Within transition-state theory on r²SCAN+rVV10, the reaction EtSH → SEt* + H* (by S-H scission, opening one of the surface's Si-O bonds; EtSH = ethanethiol) on methylated a-SiO2 slab modeling SiOCH, bearing 2.8 Si-CH3 groups and 1.4 OH groups per nm² (1.45 nm² supercell, gas pressure 10 Pa) (remark: this method missed its lab check on sticking probabilities; one patch of a glass that a learned potential made; the slab may have a lower form) is found to have a Arrhenius activation energy of the reaction from the adsorbed state (250 °C) of 1.43 eV, a log10 of the prefactor of the reaction from the adsorbed state in s⁻¹ (250 °C) of 11.1, a log10 of the rate constant of the reaction from the adsorbed state in s⁻¹ (250 °C) of -2.7, a log10 of the reverse rate constant in s⁻¹ (250 °C) of 2.3 and a log10 of the forward rate per site in s⁻¹, ignoring the reverse reaction (250 °C) of -9.3.